DFT results

tantalum tungsten sulfide TaWS₄ [P-6m2]
functional: PBE+D3(BJ)
c33: 70.72 GPa
c44: 14.61 GPa

Ir-Rh-Ni-Al compound IrRhNiAl₃ [P4mm]
functional: PBE
c33: 221.3 GPa
c44: 117.5 GPa

ScInN2 [P3m1]
functional: PBEsol
c33: 157.2 GPa
c44: 49.18 GPa
Voigt-Reuss-Hill Poisson ratio ν_VRH: 0.348
longitudinal wave velocity of the polycrystalline aggregate: 6.180 km s⁻¹
polycrystalline shear wave velocity: 2.980 km s⁻¹
Debye characteristic temperature from elastic data: 407.1 K

Fe-Cu-Al compound FeCu₄Al₅ [P4/mmm]
functional: PBEsol
c33: 170.9 GPa
c44: 101.6 GPa
Voigt-Reuss-Hill Poisson ratio ν_VRH: 0.319
longitudinal wave velocity of the polycrystalline aggregate: 6.139 km s⁻¹
polycrystalline shear wave velocity: 3.164 km s⁻¹
Debye characteristic temperature from elastic data: 453.9 K